Formula	Space group	Theory	Result
Pt6CuAl	P4/mmm	DFT (PBEsol)	density 18.22 g cm⁻³; average nearest-neighbour interatomic distance 2.727 Å; unit-cell parameter a 3.860 Å; length of lattice vector c 7.711 Å; mean bond length between the Pt site and its 12 nearest neighbours 2.728 Å
TbCrMn11	Imm2	DFT (PBE)	ΔH_f 0.02 eV/atom